formula & space group & system & theory & remark & result \\
\hline
PbZnO$_{2}$ & #99 & - & HSE06@PBE & - & calculated minimum direct band gap 3.184 eV \\
Cd & #166 & - & PBE+D3 & - & density of states within about 0.2 eV of the Fermi energy 0.295 states/eV per atom; elastic tensor component C$_{11}$ 65.77 GPa; elastic tensor component C$_{12}$ 36.52 GPa; elastic tensor component C$_{13}$ 27.15 GPa; elastic tensor component C$_{33}$ 28.46 GPa; elastic tensor component C$_{44}$ -2.14 GPa \\
AgPb3 & Pm-3m & - & PBEsol & - & density of states within about 0.2 eV of the Fermi energy 0.582 states/eV per atom \\
Cd$_{3}$Hg$_{2}$Zn$_{2}$Te$_{7}$ & #160 & (0001) biaxial strain, ε = +2.25% & Stillinger-Weber (force field) & - & energy difference ΔE with respect to the unstrained lattice 8.411 meV atom⁻¹; average in-plane stress (tensile positive) 1.822 GPa \\
Ta$_{6}$C$_{2}$N & #149 & (0001)-plane biaxial strain: +1.5%, cell clamped out of plane & r²SCAN & - & density of states within about 0.2 eV of the Fermi energy 0.319 states/eV per atom \\
La$_{2}$AlRuO$_{6}$ & #123 & at the lattice parameters of La$_{2}$TiRuO$_{6}$ & LDA & - & average nearest-neighbour interatomic distance 2.072 Å; average distance from the Al site to its 6 nearest neighbors 1.915 Å \\
WNiAl$_{3}$ & #107 & external pressure of 7.5 GPa & rev-vdW-DF2 & - & mean atomic volume 13.4 Å³ per atom \\
AlN & - & (0001) biaxial strain, ε = +1.5% & PBEsol & - & energy difference ΔE with respect to the unstrained lattice 6.358 meV atom⁻¹; average in-plane stress (tensile positive) 6.347 GPa \\
Ga$_{4}$N$_{2}$PAs & #121 & (110) biaxial strain, ε = +3% & PET-MAD-S 1.6 (machine-learned potential) & - & mean atomic volume 16.6 Å³ per atom \\
InGaSe$_{2}$ & - & isolated sheet & HSE06@PBE & doubtful & VBM depth below vacuum 6.50 eV \\
VCl$_{3}$ & #148 & - & LDA & not the ground state & magnetic moment per atom 0.00 μB/atom \\
Pt$_{2}$SnSi & #26 & - & PET-OMAD-S (machine-learned potential) & - & formation enthalpy -0.56 eV atom⁻¹ \\
Al$_{3}$AsSb$_{2}$ & #156 & (11$\bar{2}$0) biaxial strain, ε = -3% & PBE0 & - & calculated minimum direct band gap 1.529 eV \\
MoS$_{2}$ & - & isolated sheet, +1% uniaxial strain along the shortest lattice vector, other dimensions fixed & MACE-MPA-0 (machine-learned potential) & - & lowest ω$_{opt}$(Γ) (< 0 if imaginary) 250.7 1/cm \\
luzonite Ga$_{3}$AlAs$_{4}$ & - & external pressure of 4 GPa & r²SCAN & - & lowest ω$_{opt}$(Γ) (< 0 if imaginary) 75.92 1/cm; average high-frequency dielectric constant 10.14 \\
GeSiO$_{4}$ & #65 & ε_[010] = +3%, uniaxial & LDA & - & energy difference ΔE with respect to the unstrained lattice 10.89 meV atom⁻¹; applied uniaxial stress (σ > 0 for tension) 13.89 GPa \\